Simulation summary

Crystal & Space group & Method & Result \\
\hline
SrAuScTe$_3$ & No. 11 & r²SCAN + spin-orbit coupling & valence spin splitting 0.00 meV; valence spin splitting coefficient α 0.00 eV Å; conduction spin splitting 0.00 meV; conduction spin splitting coefficient α 0.00 eV Å \\
Ag3K2RbP2 & R-3m & r²SCAN + spin-orbit coupling & valence spin splitting 0.00 meV; valence spin splitting coefficient α 0.00 eV Å; conduction spin splitting 0.00 meV; conduction spin splitting coefficient α 0.00 eV Å \\
C12H10CrO6 & P21 & r²SCAN + spin-orbit coupling & valence spin splitting 4 meV; conduction spin splitting 0.00 meV \\
RbCa$_2$IO$_6$ & No. 58 & r²SCAN + spin-orbit coupling & valence spin splitting 0.00 meV; valence spin splitting coefficient α 0.00 eV Å; conduction spin splitting 0.00 meV; conduction spin splitting coefficient α 0.00 eV Å \\
CoSbS3 & Pnma & r²SCAN + spin-orbit coupling & valence spin splitting 0.00 meV; valence spin splitting coefficient α 0.00 eV Å; conduction spin splitting 0.00 meV; conduction spin splitting coefficient α 0.00 eV Å \\
Na2BaPbCl6 & R3 & r²SCAN + spin-orbit coupling & valence spin splitting 16 meV; conduction spin splitting 44 meV; conduction spin splitting coefficient α 0.28 eV Å \\
NaBaBSe$_3$ & No. 12 & r²SCAN + spin-orbit coupling & valence spin splitting 0.00 meV; valence spin splitting coefficient α 0.00 eV Å; conduction spin splitting 0.00 meV; conduction spin splitting coefficient α 0.00 eV Å \\
K2SnAs2Se6 & P-3 & r²SCAN + spin-orbit coupling & valence spin splitting 0.00 meV; valence spin splitting coefficient α 0.00 eV Å; conduction spin splitting 0.00 meV; conduction spin splitting coefficient α 0.00 eV Å \\
B2 RbCl & - & r²SCAN + spin-orbit coupling & valence spin splitting 0.00 meV; valence spin splitting coefficient α 0.00 eV Å; conduction spin splitting 0.00 meV; conduction spin splitting coefficient α 0.00 eV Å \\
C$_4$H$_{10}$I$_3$NZr & No. 2 & r²SCAN + spin-orbit coupling & valence spin splitting 0.00 meV; valence spin splitting coefficient α 0.00 eV Å; conduction spin splitting 0.00 meV; conduction spin splitting coefficient α 0.00 eV Å \\
low-cristobalite AlPO$_4$ & No. 20 & r²SCAN + spin-orbit coupling & valence spin splitting 0.00 meV; conduction spin splitting 0.00 meV \\
C$_{20}$H$_{20}$I$_2$N$_8$ & No. 2 & r²SCAN + spin-orbit coupling & valence spin splitting 0.00 meV; valence spin splitting coefficient α 0.00 eV Å; conduction spin splitting 0.00 meV; conduction spin splitting coefficient α 0.00 eV Å \\
RbLuS$_2$ & No. 166 & r²SCAN + spin-orbit coupling & valence spin splitting 0.00 meV; valence spin splitting coefficient α 0.00 eV Å; conduction spin splitting 0.00 meV; conduction spin splitting coefficient α 0.00 eV Å \\
ScWN$_3$ & No. 161 & r²SCAN + spin-orbit coupling & valence spin splitting 35 meV; conduction spin splitting 180 meV \\
C$_4$H$_8$Cl$_2$GeO$_2$ & No. 15 & r²SCAN + spin-orbit coupling & valence spin splitting 0.00 meV; valence spin splitting coefficient α 0.00 eV Å; conduction spin splitting 0.00 meV; conduction spin splitting coefficient α 0.00 eV Å \\
C$_6$H$_8$N$_2$S$_4$ & No. 14 & r²SCAN + spin-orbit coupling & valence spin splitting 0.00 meV; valence spin splitting coefficient α 0.00 eV Å; conduction spin splitting 0.00 meV; conduction spin splitting coefficient α 0.00 eV Å \\
MoO$_3$ & No. 7 & r²SCAN + spin-orbit coupling & valence spin splitting 0.00 meV; conduction spin splitting 0.00 meV; conduction spin splitting coefficient α 0.09 eV Å \\
K4Nb2Si8O23 & P-1 & r²SCAN + spin-orbit coupling & valence spin splitting 0.00 meV; valence spin splitting coefficient α 0.00 eV Å; conduction spin splitting 0.00 meV; conduction spin splitting coefficient α 0.00 eV Å \\
Zr$_3$I$_2$Br$_4$ & No. 156 & r²SCAN + spin-orbit coupling & valence spin splitting 100 meV; conduction spin splitting 10 meV \\
K$_3$Ca$_2$BiO$_6$ & No. 12 & r²SCAN + spin-orbit coupling & valence spin splitting 0.00 meV; valence spin splitting coefficient α 0.00 eV Å; conduction spin splitting 0.00 meV; conduction spin splitting coefficient α 0.00 eV Å \\
C$_{32}$H$_{34}$ & No. 2 & r²SCAN + spin-orbit coupling & valence spin splitting 0.00 meV; valence spin splitting coefficient α 0.00 eV Å; conduction spin splitting 0.00 meV; conduction spin splitting coefficient α 0.00 eV Å \\
Nb$_9$O$_{21}$(PO$_4$) & No. 5 & r²SCAN + spin-orbit coupling & valence spin splitting 3 meV; conduction spin splitting 0.00 meV \\
LuSbI6 & C2 & r²SCAN + spin-orbit coupling & valence spin splitting 120 meV; conduction spin splitting 110 meV \\
Ag$_3$I$_2$Cl & No. 156 & r²SCAN + spin-orbit coupling & valence spin splitting 6 meV; valence spin splitting coefficient α 0.06 eV Å; conduction spin splitting 0.00 meV \\
ZnCO$_3$ & No. 62 & r²SCAN + spin-orbit coupling & valence spin splitting 0.00 meV; valence spin splitting coefficient α 0.00 eV Å; conduction spin splitting 0.00 meV; conduction spin splitting coefficient α 0.00 eV Å \\
ordered Cd$_{0.5}$Zn$_{0.5}$Te$_{0.5}$Se$_{0.5}$ & No. 160 & r²SCAN + spin-orbit coupling & valence spin splitting 0.00 meV; conduction spin splitting 6 meV; conduction spin splitting coefficient α 0.65 eV Å \\
CsAgSnCl6 & P312 & r²SCAN + spin-orbit coupling & valence spin splitting 15 meV; valence spin splitting coefficient α 0.07 eV Å; conduction spin splitting 0.00 meV \\
K$_3$CaHP$_2$O$_8$ & No. 12 & r²SCAN + spin-orbit coupling & valence spin splitting 0.00 meV; valence spin splitting coefficient α 0.00 eV Å; conduction spin splitting 0.00 meV; conduction spin splitting coefficient α 0.00 eV Å \\
BaS$_2$ & No. 15 & r²SCAN + spin-orbit coupling & valence spin splitting 0.00 meV; valence spin splitting coefficient α 0.00 eV Å; conduction spin splitting 0.00 meV; conduction spin splitting coefficient α 0.00 eV Å \\
Ba$_2$ZnH$_6$ & No. 225 & r²SCAN + spin-orbit coupling & valence spin splitting 0.00 meV; valence spin splitting coefficient α 0.00 eV Å; conduction spin splitting 0.00 meV; conduction spin splitting coefficient α 0.00 eV Å \\
RbTlCdSe2 & C2/m & r²SCAN + spin-orbit coupling & valence spin splitting 0.00 meV; valence spin splitting coefficient α 0.00 eV Å; conduction spin splitting 0.00 meV; conduction spin splitting coefficient α 0.00 eV Å \\
LiSi$_2$As$_3$ & No. 9 & r²SCAN + spin-orbit coupling & valence spin splitting 14 meV; valence spin splitting coefficient α 0.34 eV Å; conduction spin splitting 5 meV \\